Simulation summary

1. bare molybdenum (110) substrate, band of the symmetric C-H stretch of CH3 bonded to three Mo (one mode per cell) at the reacting site after the step GaMe3 → GaMe2* + Me*, 1.1 nm² surface cell: r2SCAN+rVV10 (remark: such values missed their lab check in r2SCAN+rVV10; the product may have lower forms) harmonic wavenumber 2718 cm^-1, anharmonic frequency (Morse estimate) 2576 cm^-1, ω_harm (D in place of H) 1961 cm^-1
2. cleavage of adsorbed diethylaluminum cyclopentadienyl into Al(C2H5)(Cp)* and C2H5* on the Al/Ru-terminated (110) surface of RuAl: harmonic transition-state theory on rev-vdW-DF2 (remark: this method missed its lab check on barriers; an adsorbate's ring lies on the surface, and has nearly left its metal) log10 of the forward rate coefficient in s⁻¹ at 200 °C 11.9, log10 of the forward rate coefficient in s⁻¹ at 300 °C 12.1, log10 of the forward rate coefficient in s⁻¹ at 400 °C 12.3, log10 of the reverse rate constant in s⁻¹ at 300 °C, per site at unit coverages 9.1
3. a-InZnO (In:Zn = 2:1), In atom (neighbours O at 2.10, 2.12, 2.17 and 2.32 Å; H at 1.77 Å; nearest metal In at 2.98 Å; 1.77 Å from the defect) at an O vacancy with one H 2.8 Å away (charge -1; as H on metal; the missing O was bonded to 3 In; the metals nearest to the vacant site are In at 1.4 Å, Zn at 2.0 Å, Zn at 2.4 Å, In at 2.5 Å and Zn at 3.2 Å): HSE06 ΔSCF on r2SCAN geometries (remark: not checked against measurements; a learned potential made the glass; the structure isn't a minimum in HSE06; it may ionize in a larger cell; metals trap two of the electrons, and in HSE06 such forms are almost never as stable as charge +1; without the cell's charged background, about 0.2 eV higher per unit of positive charge) E_B(In 3d) − ⟨E_B(In 3d, defect-free film)⟩ 0.05 eV
4. a-GaZnO (Ga:Zn = 1:5), Zn atom (bonded to 4 O; 3.43 Å from the defect) at an O vacancy (charge 0; the missing O was bonded to 1 Ga and 3 Zn; nearest metals Zn at 1.4 Å, Zn at 1.8 Å, Zn at 1.9 Å, Ga at 3.0 Å and Zn at 3.4 Å): LAK on r2SCAN geometries (remark: such values missed their lab check; a learned potential made the glass; includes a lasting rearrangement of the glass) ⁶⁷Zn quadrupole coupling constant (C_Q) 20.2 MHz
5. amorphous InGaZnO4 with 6.9 OH per nm², reaction O-HfCl3* + H2O → O-HfCl2(OH)* + HCl (co-reactant's ligand exchange; following O-H* + HfCl4 → O-HfCl3* + HCl; the grafted Hf is bonded to one O and one OH of the surface), 1.16 nm² cell: r2SCAN+rVV10 (remark: this method missed its lab check on barriers; a higher saddle may lie on the way; one patch of a glass that a learned potential made; other bonds change too; the reference surface relaxed to a lower form; the saddle may be that of another motion) activation energy from the adsorbed state 1.32 eV, transition state energy with respect to the isolated reactants 0.08 eV, effective energy barrier including the desorption step (largest climb from any state to any later state) 1.57 eV
6. the reaction Al(C2H5)3* → Al(C2H5)2* + C2H5* on Al-terminated Al3Ti(110) precovered with 2.9 CH3CH(CH3)O per nm², 1.4 nm² cell: harmonic transition-state theory on r2SCAN+rVV10//rev-vdW-DF2 (remark: the same calculation in rev-vdW-DF2 missed its lab check on clean surfaces' barriers; an adsorbed state may be short-lived; the layer rearranges into a lower form than its reference; may be too fast, as any rise to the separated fragments isn't counted) log10 of the forward rate coefficient in s⁻¹ at 200 °C 9.1, log10 of the forward rate coefficient in s⁻¹ at 300 °C 9.3, log10 of the forward rate coefficient in s⁻¹ at 400 °C 9.5
7. (10-10)-oriented AlN functionalized with a single NH2 at every surface Al site and a single H at every surface N site, reaction N-H* + N-Al(NH2)2* → (N)2Al(NH2)* + NH3 (condensation; following N-H* + AlMe3 → N-AlMe2* + CH4 and then N-AlMe2* + NH3 → N-AlMe(NH2)* + CH4 and then N-AlMe(NH2)* + NH3 → N-Al(NH2)2* + CH4; the grafted Al is bonded to one N and one NH2 of the surface), cell area 0.93 nm²: rev-vdW-DF2//r2SCAN+rVV10 (remark: not checked against measurements) energy of reaction to the separated products at the best site found 1.48 eV
8. non-crystalline In–Ga–Zn oxide with [In]:[Ga]:[Zn] = 2:1:2, In atom (bonded to 5 O; 3.37 Å from the defect) at interstitial H (charge -1; as H on metal; nearest metals Zn at 1.6 Å, In at 2.1 Å, In at 2.6 Å, In at 3.0 Å and In at 3.4 Å): DFT-r2SCAN (remark: not checked against measurements; a learned potential made the glass; usually not the lowest form at this charge; without the cell's charged background, about 0.2 eV higher per unit of positive charge; with the core hole its sign may differ) In 1s binding energy shift in the initial-state approximation, relative to the In mean in the pristine film -0.21 eV, initial-state ΔBE(In 1s) vs. the same atom without the defect 0.01 eV
9. hydroxyl-covered (0001) face of alpha-Al2O3 with 15.3 bridged OH groups/nm², band of the skeletal bend at C bonded to three C and Ru (mixed with the C-C stretch of CH2 bonded to two C; rock of CH3 bonded to C; the higher in wavenumber of 2 such; one mode per cell) at the reacting site after the step O-H* + Ru(EtCp)2 → O-Ru(EtCp)* + EtCpH, 1.4 nm² surface cell: r2SCAN+rVV10 (remark: such values missed their lab check in r2SCAN+rVV10; the product may have lower forms) harmonic wavenumber 629 cm^-1, ω_harm (D in place of H) 562 cm^-1
10. single He atom inserted into amorphous Ta2N, one supercell, highest-energy transition state of the easiest percolating path, with Ta atoms at 1.90, 2.00 and 2.30 Å, ZPE not included: DFT-r2SCAN (remark: not checked against measurements; for H in metallic glasses such barriers are mostly above the measured ones; a learned potential made the glass) E_P per atom, from He gas 3.86 eV, activation energy of the diffusion coefficient 2.61 eV
11. non-crystalline In–Ga–Zn oxide with [In]:[Ga]:[Zn] = 2:1:1, Zn atom (bonded to 4 O; 3.65 Å from the defect) at an O vacancy (charge 0; the missing O was bonded to 2 In, 1 Ga and 1 Zn; nearest metals Ga at 2.2 Å, Zn at 2.2 Å, In at 2.3 Å, In at 2.6 Å and In at 3.0 Å): HSE06 on r2SCAN geometries (remark: such values missed their lab check; a learned potential made the glass; includes a lasting rearrangement of the glass) ⁶⁷Zn quadrupole coupling constant (C_Q) 26.3 MHz
12. gaseous CuTi2(OiPr)9Cl, from the crystalline phase in P-1 with Z_prim = 2: r2SCAN on an unrelaxed geometry taken from a crystal E(S = 3/2) − E(S = 1/2) 311 kJ/mol
13. BN [F-43m, #216], interstitial Fe diffusion, path: the lowest for long-range travel, charge 0: DFT-HSE06 (remark: not checked against measurements) migration energy 1.05 eV
14. wurtzite GaN [P63mc, #186], Li on the Ga site adjacent to Ca on the Ga site (Li_Ga–Ca_Ga), charge -2, spin 1/2, about Cs symmetry, nucleus: Ca with 5 N at 2.19 to 2.93 Å, part of the defect, 2.19 Å from the atom with the most spin: r2SCAN on HSE06 geometries (remark: the isotropic part lacks core polarization) ⁴³Ca Fermi-contact hyperfine constant -20.2 MHz, anisotropic ⁴³Ca hyperfine constant b (A∥ = a + 2b) -6.79 MHz
15. platinum at the (10-11)[1-210] symmetric tilt grain boundary in hcp ruthenium, solute coverage of one atom per 0.66 nm²: RPBE (remark: the same calculation in r2SCAN missed its lab check) solute binding energy at the most stable site relative to a substitutional site in bulk Ru, negative if bound -0.06 eV
16. OH* + * → H* + O* on Si/Ti-terminated Ti5Si3(0001), with * a surface site: rev-vdW-DF2 (remark: not checked against measurements; the program warned about an electronic state; an adsorbed atom has sunk below the surface) surface reaction energy ΔE, each adsorbate in its own cell -2.46 eV
17. NbAl3 [I4/mmm], Sc on Al's site, the lowest of the inequivalent sites, rich limits set by the pure elements or spontaneous vacancies, ignoring other compounds: PBEsol on r2SCAN geometries (remark: not checked against measurements) solution energy of Sc under Nb-rich conditions, relative to bulk Sc -0.02 eV, solution energy of Sc under Al-rich conditions, relative to bulk Sc 0.55 eV
18. non-crystalline In–Ga–Zn oxide with [In]:[Ga]:[Zn] = 1:2:1, O atom (neighbours Ga at 1.81 Å (which has 4 O), Ga at 1.86 Å (4 O), In at 2.21 Å (4 O); 2.58 Å from the defect) at an O vacancy holding two H (charge 0; as two H on metals; the missing O was bonded to 1 In, 1 Ga and 1 Zn; nearest metals Zn at 1.8 Å, Ga at 2.1 Å, In at 2.6 Å, Ga at 3.1 Å and Ga at 3.2 Å): DFT-r2SCAN (remark: not checked against measurements; a learned potential made the glass; with the core hole its sign may differ) O 1s binding energy shift in the initial-state approximation, relative to the O mean in the pristine film -0.04 eV, initial-state ΔBE(O 1s) vs. the same atom without the defect -0.65 eV
19. diamond cubic Si [Fd-3m], Au on Si's site next to interstitial Na, charge -1, spin 1/2, about C1 symmetry, nucleus: Si with 4 Si at 2.36 to 2.37 Å, 3.84 Å from the atom with the most spin: r2SCAN on HSE06 geometries net unpaired spin inside the atomic Voronoi polyhedron 0.033 electrons
20. non-crystalline In–Ga–Zn oxide with [In]:[Ga]:[Zn] = 1:3:2, In atom (bonded to 5 O; 3.37 Å from the defect) at an O vacancy (charge 0; the missing O was bonded to 1 In and 2 Zn; nearest metals Zn at 1.8 Å, In at 1.8 Å, Zn at 1.8 Å, In at 3.4 Å and In at 3.4 Å): HSE06 on r2SCAN geometries (remark: such values missed their lab check, which had only other elements; a learned potential made the glass) ¹¹⁵In C_Q -235 MHz
21. CoSi2 [Fm-3m, #225], cleavage fracture on a (111) plane decorated with Mn_Co substitutional defects, fluorite prototype, 2.05 Mn/nm² or 1 per 4 primitive cells in the plane, uncharged cell, cleavage between planes with d = 1.53 Å, Si outermost on both fracture surfaces: DFT-r2SCAN (remark: not checked against measurements) change in the work of rigid separation from the pure host value, per manganese atom -0.33 eV, maximum traction under rigid separation 30.1 GPa, relative change in maximum cleavage stress compared with the pristine crystal -2.0 %
22. 4H-SiC [P63mc, #186], S on the C site adjacent to Be on the Si site (S_C–Be_Si), 4H polytype, charge +1, spin 1/2, on the hexagonal site of Si and the quasi-cubic site of C, about C1 symmetry, nucleus: Si with 4 C at 1.87 to 1.89 Å, 1.87 Å from the atom with the most spin, the lower in isotropic coupling's size of 2 such: r2SCAN on HSE06 geometries net unpaired spin inside the atomic Voronoi polyhedron 0.000 electrons
23. short-circuited Ru(0001)/wurtzite Al0.67Sc0.33N(0001)/Ru(0001) capacitor, 8 cation planes thick, ordered alloy with zigzag chains of the rarer cation, hcp Ru strained to fit the film, abrupt single-domain model, with 1/3 N removed for each outermost cation at its top interface, at the bottom electrode: PBEsol with a finer k-mesh on r2SCAN+rVV10 geometries (remark: the same calculation in r2SCAN+rVV10 missed its lab check; includes any change in the interface's bonding) electron barrier change ΔΦ_n upon polarization switching (away from the electrode minus toward it) -0.35 eV
24. bare Cu(111) slab, surface Cu atom (bonded to H and 9 Cu; level with the adsorbate-free surface's top heavy atom; one of 6 alike) beside the adsorbed product of the step SiH2* → SiH* + H* (earlier: SiH4 dissociates at its bond to H, then the fragment gives H to the face), θ = 1.14 nm⁻²: RPBE ΔSCF on r2SCAN+rVV10 geometries (remark: its lab check passed, but had no case like this; the product may have lower forms) Cu 2p3/2 BE (vs. E_F, one-point calibration to experiment) 932.69 eV, Cu 2p3/2 CLS relative to the substrate component -0.12 eV
25. reaction Si(OH)3-OGa(OH)2(H2O) + HF + H3O⁺ (aqueous Si–O cleavage, Ga silicate cluster model), 3 extra explicit H2O, [preassociated etchant] = 1 M, associative mechanism: ωB97M-V/SMD//B3LYP-D4 (remark: this method missed its lab check; includes the metal's uptake of water; the metal may hold too few waters; forms with a further bridge, which can be much lower, were left out) electronic energy change from the isolated reactants to intermediate 3 (adduct) -108.8 kJ/mol, electronic energy change from the separated reactants to the fourth transition state (transfer of hydrogen) -89.9 kJ/mol, ΔE_elec of adduct IM4 relative to the isolated reactants -141.6 kJ/mol, electronic energy change from the separated reactants to the fifth transition state (silicon–oxygen bond cleavage) -108.2 kJ/mol
26. fluorinated anatase TiO2(101) at an F density of 10.3 per nm², reaction Ti* + 4 F* + 2 HNMe2(g) → Ti vacancy + TiF2(NMe2)2(g) + 2 HF(g) at a top Ti atom (originally bonded to 4 O and 2 F), 1.16 nm² supercell: HSE06-D3(BJ)//r2SCAN+rVV10 (remark: r2SCAN+rVV10 missed its lab check on which materials etch) total reaction energy per atom removed 5.28 eV
27. Mo3Si [Pm-3n, #223], vacancy-mediated migration of K, at a Mo lattice site with a paired Mo vacancy, rich limits bounded by the pure elements or by spontaneously forming vacancies, no competing compounds included: DFT-r2SCAN (remark: this method missed its lab check; diffusion in real samples may be far faster) Q with thermal equilibrium vacancies (Mo-rich limit) 4.18 eV, Q with thermal equilibrium vacancies (Si-rich limit) 3.74 eV
28. aqueous-phase reaction between SiF3(CH2SiH3) and H3PO4 giving SiF3(OP(O)(OH)2) and SiH3(CH3), un-ionized molecules at 1 M in pure water, without explicit solvation: r2SCAN-D4/SMD//B3LYP-D4 (remark: checked against only a few measurements) G(products) − G(reactants) at 25 °C -61.7 kJ/mol
29. near-interfacial dangling bond on a C atom that replaces a top-layer Si and bonds to three other C atoms in SiO2-covered polar-face 4H-SiC (model 4), 0.9 Å into the 4H-SiC from interface 1, the Si face, (0001), of 4H-SiC against SiO2, total charge -1, reaction: C-H → bare C + H in a nearby bond: HISS (remark: one path at one site in one model; the bonds that change differ from those named; the same calculation in HSE06 missed its lab check) energy of the transition state relative to the neutral passivated site alone and an electron at the conduction edge of 4H-SiC 5.17 eV
30. As-substituted ZnO (P63mc, Zn-site dopant fraction 2.78%, dopant concentration 1.2×10²¹ cm⁻³), neutral dopant superlattice, lattice fixed at the undoped r2SCAN value, C_s site, without SOC: TASK on r2SCAN geometries (remark: not checked against measurements; another form is close in energy, and other methods may prefer it) impurity scattering potential for electrons (rms matrix element times cell volume) at q = 0.60 Å⁻¹ and 1.05 eV from the conduction band edge 140 eV Å³
31. gaseous Co(tBu-dad)2⁻, triplet, anion of: bis(1,4-di-tert-butyl-1,4-diazabutadiene)cobalt: ωB97X-D3(BJ) minimum Co–N distance between central atom and ligand 1.951 Å, longest center-to-ligand Co–N distance 2.036 Å, smallest ∠(N–Co–N) 82 deg, max. bond angle N-Co-N 124 deg
32. Ni3Si [Pm-3m, #221], Pd impurity, chemical potentials bounded by the elemental phases or spontaneous vacancy formation, competing compounds not considered: DFT-r2SCAN (remark: this method missed its lab check; this route is in doubt) equilibrium E_a for Ni-vacancy-assisted diffusion from the ground-state site, Ni-rich 2.57 eV, equilibrium activation energy Q for diffusion via Ni vacancies in the Si-rich limit, measured from its lowest-energy site 1.99 eV